We ran r2SCAN+rVV10 on Ca5GeAs2 in Cmcm and found that its E_f is -1.13 eV atom⁻¹.